bare Ir(111), ordered monolayer of the phosphonic acid C8H19O3P (R-PO(OH)2 → RPO3* + H2, R = octyl), 4.49 molecules per nm², 2 per cell by BEEF-vdW on rev-vdW-DF2 geometries (remark: this kind of calculation missed its lab check; such changes were mostly too negative) -> work function shift ΔΦ on coating -1.62 eV
a-InGaZnO (In:Ga:Zn = 3:2:1), Zn atom (bonded to 4 O; 2.76 Å from the defect) at interstitial H (charge -1; as H on metal; nearest metals In at 1.8 Å, In at 2.2 Å, Zn at 2.8 Å, In at 3.2 Å and Ga at 3.4 Å) by LAK on r2SCAN geometries (remark: such values missed their lab check; a learned potential made the glass; usually not the lowest form at this charge) -> C_Q (e²qQ/h) of ⁶⁷Zn -24.4 MHz
NO adsorbed on the (0001) face of ruthenium already covered with 1.9 cyclopentadienyl ligands per square nanometer, surface cell area 1.59 nm² by RPBE//rev-vdW-DF2 (remark: the same calculation in rev-vdW-DF2 missed its lab check on clean surfaces) -> adsorption energy, with more negative values meaning stronger binding -2.21 eV
anatase titanium(IV) oxide, Mg-N pair (MgTi–NO), charge 0, spin 1/2, about Cs symmetry, nucleus: Ti with 5 O at 1.77 to 2.06 Å and 1 N at 2.02 Å, 2.02 Å from the atom with the most spin by HSE06 hybrid DFT -> isotropic hyperfine parameter a for ⁴⁷Ti 3.43 MHz, ⁴⁷Ti anisotropic hyperfine coupling b (A∥ = a + 2b) 0.38 MHz, N↑ − N↓ in the atom's Voronoi cell 0.001 electrons, site-projected net spin of s character (PAW sphere) -0.001 electrons, l = 1 component of the spin population in the atom's PAW sphere -0.002 electrons, d-orbital spin population in the atom's PAW sphere -0.001 electrons